First-principles data

Hf1 O4 Pb1 (space group I4₁/a) by DD-r²SCANH with spin-orbit coupling => theoretical bandgap 3.21 eV
P6/mmm Li3N(10-10) on P63/mmc Mg3BN3(10-10) by r²SCAN+rVV10 => interface separation energy 1.16 J/m^2, shortest nearest-neighbor distance across the interface 1.96 Å, interface dipole potential -0.291 eV
Sb₂S₃(100) [Pnma] on LaSF(001) [P4/nmm] by r²SCAN+rVV10 with HSE06 band edges => valence band offset ΔEv (positive if lower in the substrate) 0.778 eV, conduction band offset ΔEc (positive if lower in the substrate) 0.210 eV
Fm-3m MgSe(100) on Cmce Bi2TeO6(010) by r²SCAN+rVV10 => interface separation energy 1.37 J/m^2, shortest nearest-neighbor distance across the interface 2.01 Å, interface dipole potential -1.20 eV